First-principles data

| crystal | symmetry | case | functional | remark | result |
|---|---|---|---|---|---|
| a-InZnO (In:Zn = 1:3) | - | O atom (bonded to 1 In and 3 Zn; 2.60 Å from the defect) at an O vacancy holding one H (charge -1; as H on metal; the missing O was bonded to 1 In and 3 Zn; nearest metals In at 1.5 Å, Zn at 1.8 Å, Zn at 1.9 Å, Zn at 2.2 Å and In at 3.3 Å) | r2SCAN meta-GGA | such values missed their lab check; a learned potential made the glass; it may ionize in a larger cell; metals trap two of the electrons, and in HSE06 such forms are almost never as stable as charge +1 | C_Q(¹⁷O) -1.96 MHz; quadrupolar asymmetry 0.49 |
| Zn₄SeS₃ | P-43m | boron atom occupying a selenium lattice site (B_{Se}), chemically ordered alloy | HSE06 hybrid DFT | a further charge may be stable | lowest stable charge state q -2 e |
| α-Ga₂O₃ (R-3c) doped with Ta on 1.56% of the Ga sites (6.5×10²⁰ cm⁻³) | - | periodic neutral doping, host r2SCAN lattice, site symmetry 1, without spin-orbit coupling | LAK on r2SCAN geometries | the same calculation in HSE06 missed its lab check; another form is close in energy, and other methods may prefer it | conductivity effective mass along c (pristine host, rigid-band model, same electron density) 0.389 m₀; optical effective mass perpendicular to the c axis (undoped host, rigid bands, same electron concentration) 0.371 m₀ |
| hexagonal GaN | - | silicon atom occupying a gallium lattice site complexed with a gallium vacancy (Si_{Ga}–V_{Ga}), energetically preferred configuration in each charge state | r2SCAN meta-GGA | not checked against measurements | relaxation volume ΔV_rel of the -2 charge state, Fermi energy at the valence band edge -2.8 Å³; trace of the relaxation volume tensor for q = -2, E_F at the CBM -14.2 Å³; dΔE_f/dε for (001) in-plane biaxial strain (positive in tension), q = -2, ε_F = 0 at the VBM 75 meV/%; lowest slope of formation energy vs. tensile strain among defect orientations, uniaxial stress along [100], charge -2, Fermi level at the valence band maximum 1 meV/%; formation energy change per unit tensile strain under [100] uniaxial stress, highest value over orientations, q = -2, E_F at the valence band maximum 39 meV/% |